Ti4WRu3 (space group No. 123), Mn-for-Ti substitution (MnTi) (8-fold site), 1 in 16 by r²SCAN+rVV10 -> energy of substitution 1.58 eV